Q: What does rev-vdW-DF2 give for CH3C(C)CH/Ni(111)?
A: The adsorbate net charge from Bader charge analysis is -0.68 e, the change in work function due to adsorption of one adsorbate per 0.85 nm² is -0.71 eV and the wavenumber of the stiffest harmonic adsorbate mode is 3026 cm⁻¹.

Task: estimate the rev-vdW-DF2 result for atomic carbon adsorbed on cobalt (0001).
Answer: adsorbate net charge from Bader charge analysis -0.63 e, change in work function due to adsorption of one adsorbate per 0.85 nm² 0.11 eV and wavenumber of the stiffest harmonic adsorbate mode 573 cm⁻¹

Q: What does r²SCAN+rVV10 give for Ta(NtBu)(NEt2)3 adsorbed on bare Ir(111) (adsorbed as the whole molecule, 0.63 per square nanometre)?
A: The Q_Bader(adsorbate), net is 0.29 e and the work function shift upon adsorption is -1.98 eV.

Q: What does rev-vdW-DF2 give for W(CH3)* on Si-terminated t-WSi2(112)?
A: The adsorbate net charge from Bader charge analysis is 0.09 e, the change in work function due to adsorption of one adsorbate per 1.24 nm² is -0.13 eV and the wavenumber of the stiffest harmonic adsorbate mode is 3003 cm⁻¹.

Task: estimate the r²SCAN+rVV10 result for H2Se adsorbed on hydroxylated monoclinic HfO2(-111), with 2.3 terminal OH and 2.3 bridging OH per nm² (coverage 0.76 per nm², intact) (remark: at best metastable, as a reacted form is lower in r2SCAN+rVV10).
Answer: Q_Bader(adsorbate), net 0.07 e and ΔE_vac on adsorption -0.19 eV

Q: What does r²SCAN+rVV10 give for NH3/hydroxylated bixbyite In2O3(111), bridging OH density 3.4 nm⁻² (adsorbed as the whole molecule, 0.56 per square nanometre)?
A: The Q_Bader(adsorbate), net is 0.10 e and the ΔE_vac on adsorption is -0.24 eV.

Q: What does r²SCAN+rVV10 give for CH4 adsorbed on Ru(0001) precovered with 1 ML H in fcc hollows (adsorbed as the whole molecule, 0.99 per square nanometre)?
A: The Q_Bader(adsorbate), net is -0.01 e and the work function shift upon adsorption is -0.04 eV.

Q: What does rev-vdW-DF2 give for HCOO/Pt(111)?
A: The adsorbate net charge from Bader charge analysis is -0.42 e, the change in work function due to adsorption of one adsorbate per 1.29 nm² is -0.36 eV and the wavenumber of the stiffest harmonic adsorbate mode is 2950 cm⁻¹.

Q: What does r²SCAN+rVV10 give for (3-aminopropyl)triethoxysilane adsorbed on α-cristobalite SiO2(101) with 2.4 OSiMe3 and 2.4 OH per nm² (adsorbed as the whole molecule, 0.61 per square nanometre) (remark: one of several forms of this termination)?
A: The Q_Bader(adsorbate), net is 0.09 e and the ΔE_vac on adsorption is -0.22 eV.

Q: What does rev-vdW-DF2 give for Ti(HBr)(NH2)Br adsorbed on the N/Ti termination of TiN(100) (remark: some starts fell apart, so it may be short-lived)?
A: The adsorbate net charge from Bader charge analysis is -0.13 e, the change in work function due to adsorption of one adsorbate per 1.07 nm² is 0.34 eV and the wavenumber of the stiffest harmonic adsorbate mode is 3445 cm⁻¹.

Task: estimate the rev-vdW-DF2 result for MoCl4 adsorbed on Mo(110) precovered with 14.3 Zn per nm² (1.12 nm² cell).
Answer: adsorbate net charge from Bader charge analysis -1.20 e, adsorbate-induced work function change 0.42 eV and wavenumber of the stiffest harmonic adsorbate mode 275 cm⁻¹

Task: estimate the r²SCAN+rVV10 result for SiMe3Cl adsorbed on chlorinated rutile TiO2(110), with 2.6 terminal Cl and 2.6 bridging Cl per nm² (adsorbed as the whole molecule, 0.87 per square nanometre).
Answer: Q_Bader(adsorbate), net 0.06 e and ΔE_vac on adsorption -0.85 eV

Q: What does r²SCAN+rVV10 give for atomic N adsorbed on amorphous Al2O3 with 7.2 F per nm² (surface concentration 0.90E14 cm-2) (remark: one small patch, and a learned potential made the glass; the surface is metastable, as it has a lower form; a bond of the surface opens)?
A: The Q_Bader(adsorbate), net is -0.87 e, the ΔE_vac on adsorption is 0.19 eV and the absolute value of the Hirshfeld magnetic moment on the adsorbate is 0.55 Bohr magnetons.

Q: What does rev-vdW-DF2 give for SiCl2N(C(CH3)(NCH(CH3)2))(CH(CH3)2) adsorbed on Co/Si-terminated CoSi2(110)?
A: The adsorbate net charge from Bader charge analysis is -0.38 e, the change in work function due to adsorption of one adsorbate per 1.62 nm² is -0.98 eV and the wavenumber of the stiffest harmonic adsorbate mode is 3078 cm⁻¹.

Q: What does rev-vdW-DF2 give for CH3CHCHCH2/Rh(111)?
A: The adsorbate net charge from Bader charge analysis is -0.06 e, the change in work function due to adsorption of one adsorbate per 1.01 nm² is -0.78 eV and the wavenumber of the stiffest harmonic adsorbate mode is 3042 cm⁻¹.

Task: estimate the rev-vdW-DF2 result for CH3CH(CH3)NCH adsorbed on the Al/Co termination of CoAl(110).
Answer: adsorbate net charge from Bader charge analysis -0.99 e, change in work function due to adsorption of one adsorbate per 0.91 nm² -0.79 eV and wavenumber of the stiffest harmonic adsorbate mode 3019 cm⁻¹

Q: What does r²SCAN+rVV10 give for Hf(OMe)4 adsorbed on hydroxylated monoclinic ZrO2(-111), with 4.5 bridging OH per nm² (adsorbed as the whole molecule, 0.75 per square nanometre) (remark: a bond of the surface opens)?
A: The Q_Bader(adsorbate), net is -0.03 e and the ΔE_vac on adsorption is -0.24 eV.

Q: What does r²SCAN+rVV10 give for TiCp(NMe2)3 adsorbed on bare Cu(111) (coverage 0.67 per nm², intact)?
A: The Q_Bader(adsorbate), net is 0.02 e and the work function shift upon adsorption is -0.88 eV.

Q: What does r²SCAN+rVV10 give for CHF3 on a-Si3N4 with 4.3 NH2 and 4.3 NH per nm² (adsorbed as the whole molecule, 0.86 per square nanometre) (remark: one small patch, and a learned potential made the glass; the surface is metastable, as it has a lower form)?
A: The Q_Bader(adsorbate), net is -0.05 e and the ΔE_vac on adsorption is 0.45 eV.

Q: What does rev-vdW-DF2 give for cyclo-C(CH2)CCHCHCH_ads at the Al/Sc-terminated Al3Sc(111) surface?
A: The adsorbate net charge from Bader charge analysis is -2.00 e, the change in work function due to adsorption of one adsorbate per 1.16 nm² is -0.25 eV and the wavenumber of the stiffest harmonic adsorbate mode is 3125 cm⁻¹.

Q: What does rev-vdW-DF2 give for SiH2OCH(CH2N(CH3)2)(CH3) adsorbed on Ni/Si-terminated NiSi(010) (axes b < a < c)?
A: The adsorbate net charge from Bader charge analysis is -0.41 e, the change in work function due to adsorption of one adsorbate per 1.16 nm² is -1.58 eV and the wavenumber of the stiffest harmonic adsorbate mode is 3026 cm⁻¹.

Q: What does r²SCAN+rVV10 give for GaMe3 adsorbed on hydroxylated rutile SnO2(110), with 4.7 terminal OH and 4.7 bridging OH per nm² (adsorbed as the whole molecule, 0.78 per square nanometre)?
A: The Q_Bader(adsorbate), net is -0.03 e and the ΔE_vac on adsorption is 0.43 eV.

Q: What does rev-vdW-DF2 give for SiH2Br on the Si-terminated (110) surface of Mo3Si?
A: The adsorbate net charge from Bader charge analysis is -0.38 e, the change in work function due to adsorption of one adsorbate per 1.35 nm² is 0.28 eV and the wavenumber of the stiffest harmonic adsorbate mode is 2099 cm⁻¹.

Q: What does rev-vdW-DF2 give for Al(CH3CH(CH3)O)(C2H5) adsorbed on Al-terminated Al3Ti(110)?
A: The adsorbate net charge from Bader charge analysis is -0.48 e, the change in work function due to adsorption of one adsorbate per 1.4 nm² is -0.45 eV and the wavenumber of the stiffest harmonic adsorbate mode is 3021 cm⁻¹.

Q: What does r²SCAN+rVV10 give for H2S(ads) on Si0.5Ge0.5(100)-(2×1)-H, with two H per dimer, one on each atom (adsorbed as the whole molecule, 0.82 per square nanometre) (remark: one random arrangement of the alloy)?
A: The Q_Bader(adsorbate), net is -0.01 e and the ΔE_vac on adsorption is -0.02 eV.

Q: What does rev-vdW-DF2 give for SiH3(ads) on TiSi2(111) (C54 phase, Si termination) with a precoverage of 15.4 Si/nm² (cell cross-section 1.36 nm^2) (remark: the surface itself rearranges; the layer rearranges into a lower form than its reference; the layer is metastable)?
A: The adsorbate net charge from Bader charge analysis is 0.02 e, the adsorbate-induced work function change is 0.10 eV and the wavenumber of the stiffest harmonic adsorbate mode is 2129 cm⁻¹.

Q: What does r²SCAN+rVV10 give for PH3 adsorbate on a substrate-free WS2 monolayer (adsorbed as the whole molecule, 0.72 per square nanometre)?
A: The Q_Bader(adsorbate), net is 0.01 e and the ΔE_vac on adsorption is -0.09 eV.

Q: What does rev-vdW-DF2 give for CH3N(C)CH2CH2N(CH2)CH3 adsorbed on the Al/Ni termination of NiAl(110)?
A: The adsorbate net charge from Bader charge analysis is -1.33 e, the change in work function due to adsorption of one adsorbate per 0.94 nm² is -1.68 eV and the wavenumber of the stiffest harmonic adsorbate mode is 3016 cm⁻¹.